First-principles data

At the rev-vdW-DF2//r2SCAN+rVV10 level, the reaction PH2C(CH3)3(g) → PHC(CH3)3* + H* (dissociative adsorption) at two bonded surface atoms (bare Si and bare Si) on otherwise H-saturated Si(110) (1.25 nm² surface cell) (remark: not checked against measurements) shows an adsorption energy before reaction (negative if bound) of -1.40 eV and a reaction energy from separated reactants to product of -1.97 eV.

According to rev-vdW-DF2//r2SCAN+rVV10, the reaction O-H* + PO(OMe)3 → O-PO(OMe)2* + MeOH (first ligand exchange) on α-cristobalite SiO2(101) surface with a single-silanol density of 4.9 nm⁻² (1.63 nm² surface cell) (remark: not checked against measurements) has an adsorption energy before reaction (negative if bound) of -1.07 eV, a ΔE_rxn from the separated reactants to the separated products of -0.55 eV, a reaction energy from separated reactants to separated products, best site found of -0.63 eV, a reaction energy from separated reactants to adsorbed products, before desorption of -0.92 eV and a desorption energy E_des (gaseous product) of 0.37 eV.